Task: estimate the r2SCAN+rVV10 result for ZrV2S4Se2 (P-3m1) (biaxially strained by -1.5% in the (0001) plane).
Answer: DOS within ~0.2 eV of EF 0.327 states/eV per atom, spin polarization around the Fermi energy 82.98 %, maximum atom-resolved spin moment 1.242 Bohr magnetons, strain energy per atom 4.199 meV per atom and average in-plane stress (tensile positive) -2.395 GPa

Task: estimate the r2SCAN result for BeZn2Se2Te (P3m1).
Answer: average volume per atom 23 Å3/atom

Q: What does HSE06+BSE give for zinc-blende aluminium phosphide (biaxially strained by -3% in the (111) plane)?
A: The refractive index n at 589 nm with electron-hole interaction is 3.129.
Measurements on unstrained AlP (zincblende, F-43m) find a refractive index of 3 (at 500 nm).

Q: What does HSE12s give for Pd7Ag (Fm-3m) (remark: without LO-TO splitting)?
A: The ω_max(Γ) is 223 cm-1.